Simulation summary

PBEsol + non-self-consistent spin-orbit coupling on rescaled r2SCAN geometries run on Rh (Fm-3m), isolated 0.95 nm thick (100) slab, 5-atomic-layer film with current flowing along [011] at 300 K (remark: not checked against measurements) finished: conductance per unit width in the ballistic limit = 20.5 G₀/nm, area-normalized ballistic conductance = 1.68 ×10¹⁵ S/m², ballistic G/A as a fraction of the bulk value = 0.738, CRTA conductivity divided by the bulk value at identical τ = 0.541
r2SCAN-D4//ωB97X-D3(BJ) run on gas-phase dissociative electron attachment e⁻ + WF5(OSiMe3) → WF4(OSiMe3)⁻ + F (remark: not checked against measurements; a ground state's spin is unsure) finished: 0 K thermochemical threshold energy = 3.97 eV
r2SCAN+rVV10 run on rutile-type TiO2, (110) film strained 25% of the way to the lattice of MoO2, space group Imma, the ideal rutile cell's axes a ≤ b (remark: not checked against measurements) finished: cell parameter a = 4.626 Å, lattice parameter b = 4.626 Å, lattice parameter c = 2.908 Å, V/Z = 31.11 Å³, largest cell-angle deviation Δθ_max from 90° = 0.6 °
LDA on r2SCAN+rVV10 geometries run on freestanding HfO2 membrane with (111) faces and 5 cation layers, derived from the cubic Fm-3m polymorph, clean slab with symmetry constraints (remark: not checked against measurements; keeps its phase only while its symmetry is held) finished: γ_surf (mean of both faces) = 1.30 J/m2, excess energy over the monoclinic bulk crystal (space group P21/c) = 522.9 meV per cation, abs(E_vac(top face) − E_vac(bottom face)) = 0.00 eV
DFT-r2SCAN run on MgO, B_Mg–H_i, charge +2, Cs symmetry, atom: the defect's B, with 3 O and 3 Mg as neighbours finished: on-site force constant along the stiffest axis (all other atoms fixed) = 44.2 eV/Å², on-site force constant along the intermediate principal axis (all other atoms fixed) = 41.2 eV/Å², minimum principal value of the onsite force-constant tensor Φ_ii (all other atoms clamped) = 17.8 eV/Å²
r2SCAN+rVV10//rev-vdW-DF2 run on surface step CCHCHC(ads) → CHCHC(ads) + C(ads) on C54-phase TiSi2(111) with Si termination (remark: not checked against measurements; the surface itself rearranges) finished: ΔE of reaction with adsorbates at infinite separation = -0.04 eV
r2SCAN+rVV10 run on F-terminated Si0.5Ge0.5(100)-(2×1) with one F per dimer atom, etch step F2(g) → F (on a further Si) + F (on the site's own Si and its neighbour Ge), with the surface's Si-Ge parted (the first reaction of F2 near the Si-Si back bond of (*Ge)(*GeF)(*Si)SiF), at a site with one Si that starts bonded to F at 1.59, Si at 2.35, Ge at 2.39 and Ge at 2.47 Å, 1.22 nm² cell (remark: not checked against measurements; one random arrangement of the alloy) finished: initial-state adsorption energy E_ad (negative for binding) = -0.26 eV, reaction energy from separated reactants to product = -6.81 eV
PBE0-D3(BJ) run on gas-phase reaction [W(OEt)5]2 → 2 W(OEt)5 (remark: not checked against measurements; a ground state's spin is unsure) finished: dissociation enthalpy at 298 K = 139.1 kJ mol⁻¹, ΔrS(298 K, 1 bar) = 250 J/(mol K)